Q: What does PBEsol + Boltzmann transport with electron-phonon scattering give for LuPb3 [Pm-3m, cubic] (remark: the same calculation in r2SCAN missed its lab check)?
A: The intrinsic (phonon-limited) resistivity ρ at 295 K is 25.9 μΩ·cm and the electron mean free path λ at 295 K, from the ρλ product and the phonon-limited resistivity is 3.81 nm.

Task: estimate the r²SCAN+SOC + Boltzmann transport result for LaCu2 [P6/mmm, hexagonal] (remark: the same calculation in r2SCAN missed its lab check).
Answer: a-axis phonon-limited resistivity at 295 K 16.7 μΩ·cm, electron-phonon resistivity at 295 K along [001] 27.9 μΩ·cm and ρ_ph,avg at 295 K (average over directions) 19.2 μΩ·cm

Q: What does RPBE + Boltzmann transport with electron-phonon scattering give for alpha-Rh2As (remark: the same calculation in r2SCAN missed its lab check)?
A: The intrinsic (phonon-limited) resistivity ρ at 295 K is 5.02 μΩ·cm and the electron mean free path λ at 295 K, from the ρλ product and the phonon-limited resistivity is 21.1 nm.

Task: estimate the r²SCAN + Boltzmann transport with electron-phonon scattering result for C54-titanium disilicide (cell setting with a < b < c) (remark: this method missed its lab check).
Answer: a-axis phonon-limited resistivity at 295 K 10.2 μΩ·cm, b-axis phonon-limited resistivity at 295 K 11.3 μΩ·cm, electron-phonon resistivity at 295 K along [001] 11.6 μΩ·cm, phonon-limited resistivity 3/Tr(σ) at 295 K 11.0 μΩ·cm and electron mean free path λ at 295 K, from the ρλ product and the phonon-limited resistivity 11.1 nm

Q: What does r²SCAN + Boltzmann transport with electron-phonon scattering give for L12 LaSn3 [Pm-3m] (remark: this method missed its lab check)?
A: The intrinsic (phonon-limited) resistivity ρ at 295 K is 26.8 μΩ·cm and the electron mean free path λ at 295 K, from the ρλ product and the phonon-limited resistivity is 3.56 nm.

Task: estimate the r²SCAN + Boltzmann transport result for YCu2Si2 [I4/mmm] (remark: this method missed its lab check).
Answer: a-axis phonon-limited resistivity at 295 K 10.0 μΩ·cm, electron-phonon resistivity at 295 K along [001] 9.69 μΩ·cm and ρ_ph,avg at 295 K (average over directions) 9.89 μΩ·cm

Q: What does r²SCAN+SOC + Boltzmann transport give for PdBi [P6_3/mmc, hexagonal] (remark: the same calculation in r2SCAN missed its lab check)?
A: The a-axis phonon-limited resistivity at 295 K is 13.3 μΩ·cm, the electron-phonon resistivity at 295 K along [001] is 17.0 μΩ·cm and the ρ_ph,avg at 295 K (average over directions) is 14.4 μΩ·cm.

Task: estimate the PBEsol + Boltzmann transport result for AlB2-type NbB2 [P6/mmm] (remark: the same calculation in r2SCAN missed its lab check).
Answer: a-axis phonon-limited resistivity at 295 K 8.45 μΩ·cm, electron-phonon resistivity at 295 K along [001] 8.21 μΩ·cm and ρ_ph,avg at 295 K (average over directions) 8.37 μΩ·cm

Q: What does PBEsol + Boltzmann transport with electron-phonon scattering give for LuRh [Pm-3m, cubic] (remark: the same calculation in r2SCAN missed its lab check; may not be converged)?
A: The intrinsic (phonon-limited) resistivity ρ at 295 K is 3.83 μΩ·cm and the electron mean free path λ at 295 K, from the ρλ product and the phonon-limited resistivity is 37.9 nm.

Task: estimate the RPBE + Boltzmann transport result for Cu [Fm-3m].
Answer: intrinsic (phonon-limited) resistivity ρ at 295 K 1.87 μΩ·cm, intrinsic (phonon-limited) resistivity ρ at 373 K 2.40 μΩ·cm and intrinsic (phonon-limited) resistivity ρ at 673 K 4.42 μΩ·cm

Q: What does r²SCAN + Boltzmann transport with electron-phonon scattering give for NiSi2 [Fm-3m] (remark: this method missed its lab check)?
A: The intrinsic (phonon-limited) resistivity ρ at 295 K is 11.5 μΩ·cm and the electron mean free path λ at 295 K, from the ρλ product and the phonon-limited resistivity is 12.0 nm.

Q: What does r²SCAN+SOC + Boltzmann transport give for CaPd2P2 [I4/mmm, tetragonal] (remark: the same calculation in r2SCAN missed its lab check)?
A: The a-axis phonon-limited resistivity at 295 K is 31.7 μΩ·cm, the electron-phonon resistivity at 295 K along [001] is 11.8 μΩ·cm and the ρ_ph,avg at 295 K (average over directions) is 20.3 μΩ·cm.